Simulation summary

r²SCAN gives interstitial H in amorphous In-Si-Zn-O with an In:Si:Zn atomic ratio of 3:1:2 (q = +1, O–H group with O–Zn = 2.07 Å, O–In = 2.19, 2.27 Å, H···O = 1.85 Å to the next O) (remark: a learned potential made the glass; this method's wavenumbers just missed their lab check) an ω(O-H), harmonic stretch of 3503 cm⁻¹, an oxygen–hydrogen bond length of 0.979 Å and a QB(H) of 0.61 e.
r²SCAN predicts that H_i in a-In-W-O (In:W = 14:1) (q = -1, H attached to an O that binds In at 2.18 Å and 2.27 Å, with the second-nearest O 1.79 Å from H) (remark: a learned potential made the glass; this method's wavenumbers just missed their lab check) has an ω(O-H), harmonic stretch of 3224 cm⁻¹, an oxygen–hydrogen bond length of 0.990 Å and a QB(H) of 0.60 e.
r²SCAN gives H_i in a-In-Sb-O (In:Sb = 5:1) (OH species in charge state +1, O–Sb bond length 2.05 Å, O–In bond length 2.44 Å, nonbonded H···O 1.77 Å to the next O) (remark: a learned potential made the glass; this method's wavenumbers just missed their lab check) an ω(O-H), harmonic stretch of 3297 cm⁻¹, an oxygen–hydrogen bond length of 0.987 Å and a QB(H) of 0.61 e.
r²SCAN gives interstitial H in amorphous In2O3 (in cells of 150 atoms) (charge +1, as a hydroxyl whose O is bonded to In at 2.15 Å, In at 2.22 Å, In at 2.32 Å, with the next O 1.43 Å from H) (remark: a learned potential made the glass; this method's wavenumbers just missed their lab check) an ω(O-H), harmonic stretch of 2306 cm⁻¹, an oxygen–hydrogen bond length of 1.039 Å and a QB(H) of 0.62 e.
r²SCAN predicts that H_i in a-In-Sc-O (In:Sc = 5:1) (+1 charge state, hydroxyl O coordinated to In (2.21 Å), Sc (2.25 Å) and In (2.34 Å), H 1.73 Å from its second-nearest O) (remark: a learned potential made the glass; this method's wavenumbers just missed their lab check) has an ω(O-H), harmonic stretch of 3290 cm⁻¹, an oxygen–hydrogen bond length of 0.984 Å and a QB(H) of 0.59 e.
r²SCAN gives interstitial H in amorphous In-La oxide (In:La = 5:1) (charge -1, as a hydroxyl whose O is bonded to In at 2.15 Å, In at 2.18 Å, La at 2.64 Å, with the next O 2.35 Å from H) (remark: a learned potential made the glass; this method's wavenumbers just missed their lab check) an ω(O-H), harmonic stretch of 3708 cm⁻¹, an oxygen–hydrogen bond length of 0.966 Å and a QB(H) of 0.55 e.
r²SCAN gives interstitial H in amorphous Sn-Zn oxide (Sn:Zn = 1:2) (charge -1, as a hydroxyl whose O is bonded to Sn at 2.04 Å, Zn at 2.10 Å, with the next O 1.5 Å from H) (remark: a learned potential made the glass; this method's wavenumbers just missed their lab check) an ω(O-H), harmonic stretch of 2952 cm⁻¹, an oxygen–hydrogen bond length of 0.998 Å and a QB(H) of 0.62 e.
r²SCAN predicts that interstitial H in amorphous In-Sn-Zn oxide (In:Sn:Zn = 1:1:1) (charge -1, as a hydroxyl whose O is bonded to Sn at 2.12 Å, In at 2.22 Å, with the next O 2.13 Å from H) (remark: a learned potential made the glass; this method's wavenumbers just missed their lab check) has an ω(O-H), harmonic stretch of 3549 cm⁻¹, an oxygen–hydrogen bond length of 0.978 Å and a QB(H) of 0.60 e.
r²SCAN gives interstitial H in amorphous SnO2 (charge -1, as a hydroxyl whose O is bonded to Sn at 2.13 Å, Sn at 2.30 Å, with the next O 1.81 Å from H) (remark: a learned potential made the glass; this method's wavenumbers just missed their lab check) an ω(O-H), harmonic stretch of 3348 cm⁻¹, an oxygen–hydrogen bond length of 0.984 Å and a QB(H) of 0.60 e.
r²SCAN gives interstitial H in amorphous In-Ga-Sn-O with an In:Ga:Sn atomic ratio of 4:1:1 (q = -1, O–H group with O–Ga = 1.93 Å, O–In = 2.24, 2.27 Å, H···O = 1.89 Å to the next O) (remark: a learned potential made the glass; this method's wavenumbers just missed their lab check) an ω(O-H), harmonic stretch of 3321 cm⁻¹, an oxygen–hydrogen bond length of 0.987 Å and a QB(H) of 0.64 e.
r²SCAN predicts that H_i in a-In-Ge-O (In:Ge = 5:1) (q = -1, H attached to an O that binds In at 2.17 Å, 2.19 Å and 2.25 Å, with the second-nearest O 1.38 Å from H) (remark: a learned potential made the glass; this method's wavenumbers just missed their lab check) has an ω(O-H), harmonic stretch of 2163 cm⁻¹, an oxygen–hydrogen bond length of 1.050 Å and a QB(H) of 0.65 e.
r²SCAN gives interstitial H in amorphous In-Al-Zn-O with an In:Al:Zn atomic ratio of 3:1:2 (q = +1, O–H group with O–Zn = 2.09 Å, O–In = 2.19, 2.23 Å, H···O = 1.57 Å to the next O) (remark: a learned potential made the glass; this method's wavenumbers just missed their lab check) an ω(O-H), harmonic stretch of 2672 cm⁻¹, an oxygen–hydrogen bond length of 1.019 Å and a QB(H) of 0.61 e.
r²SCAN predicts that H_i in a-In-Sn-O (In:Sn = 5:1) (q = +1, H attached to an O that binds In at 2.17 Å, 2.25 Å and 2.35 Å, with the second-nearest O 1.88 Å from H) (remark: a learned potential made the glass; this method's wavenumbers just missed their lab check) has an ω(O-H), harmonic stretch of 3493 cm⁻¹, an oxygen–hydrogen bond length of 0.975 Å and a QB(H) of 0.60 e.
r²SCAN predicts that H_i in a-In-Mg-O (In:Mg = 5:1) (q = +1, H attached to an O that binds In at 2.22 Å, 2.23 Å and 2.33 Å, with the second-nearest O 1.56 Å from H) (remark: a learned potential made the glass; this method's wavenumbers just missed their lab check) has an ω(O-H), harmonic stretch of 2646 cm⁻¹, an oxygen–hydrogen bond length of 1.019 Å and a QB(H) of 0.62 e.
r²SCAN predicts that interstitial H in amorphous Ga-Sn-Zn-O with an Ga:Sn:Zn atomic ratio of 1:2:4 (OH species in charge state +1, O–Sn bond length 2.01 Å, O–Zn bond length 2.05 Å, nonbonded H···O 2.12 Å to the next O) (remark: a learned potential made the glass; this method's wavenumbers just missed their lab check) has an ω(O-H), harmonic stretch of 3665 cm⁻¹, an oxygen–hydrogen bond length of 0.970 Å and a QB(H) of 0.60 e.
r²SCAN predicts that H_i in a-Sn-Zn-O (Sn:Zn = 2:1) (-1 charge state, hydroxyl O coordinated to Zn (2.10 Å), Sn (2.14 Å) and Zn (2.32 Å), H 2.55 Å from its second-nearest O) (remark: a learned potential made the glass; this method's wavenumbers just missed their lab check) has an ω(O-H), harmonic stretch of 3698 cm⁻¹, an oxygen–hydrogen bond length of 0.969 Å and a QB(H) of 0.56 e.